DFT results

With HSE06, we obtain for a neutral vacancy on the Ni sublattice (4-fold site) in Y₂RuNi₃Ga₄ in P-4m2 (30-atom simulation cell) a density of states within about 0.4 eV of the Fermi level of 0.472 states/eV per atom.

With PBEsol, we obtain for In replacing Ni in FePt₂Ni in P4/mmm (1 out of 8) a density of states within about 0.4 eV of the Fermi level of 0.954 states/eV per atom, a spin polarisation near the Fermi level of -56.98 % and a largest spin moment on one atom of 3.177 μB.

Calculations on Ni replacing Cu in Ti₅Cu in Cmmm (1 out of 6) with r2SCAN yield a density of states within about 0.4 eV of the Fermi level of 1.356 states/eV per atom.

With PBEsol, we obtain for Sr₃Pd₇In₂ in R-3m a density of states within about 0.4 eV of the Fermi level of 0.429 states/eV per atom.